compound  symmetry  theory  energy of mixing from K4HClBr2 and Rb4HClBr2 in the P2/m structure [meV/atom]
Rb2K2HClBr2  P2/m, monoclinic  PET-OMat-S (machine-learned potential)  8.879